Calculated properties

ordered AgGaTe0.5Se1.5 (C2, No. 5) / r2SCAN / κ_L along a at 300 K (BTE, r2SCAN) 0.79 W m⁻¹ K⁻¹ / κ_lat,b (300 K, BTE, r2SCAN) 0.75 W m⁻¹ K⁻¹ / lattice contribution to the c-axis thermal conductivity at 300 K from Boltzmann transport theory at the r2SCAN level 0.90 W m⁻¹ K⁻¹ / phonon mean-free-path at a normalised accumulated thermal conductivity of 0.5 at 300 K (Peierls–Boltzmann equation, r²SCAN) 12.0 nm / directionally averaged lattice thermal conductivity κ_l at 300 K for a monoisotopic composition (Peierls–Boltzmann equation, r2SCAN) 0.81 W m⁻¹ K⁻¹ / r2SCAN BTE 4ph share of heat-carrying phonon scattering at T = 300 K 25.0 %